DFT results

crystal; system; theory; remark; ¹¹⁵In C_Q [MHz]; quadrupolar asymmetry
amorphous InGaZnO4 (cooled at 270 K/ps); "In atom (bonded to 6 O; 3.80 Å from the defect) at interstitial H (charge +1; as a hydroxyl; nearest metals Ga at 2.3 Å, Ga at 2.5 Å, In at 3.2 Å, Ga at 3.4 Å and In at 3.5 Å)"; r2SCAN; "such values missed their lab check, which had only other elements; a learned potential made the glass; includes a lasting rearrangement of the glass"; -140; 0.44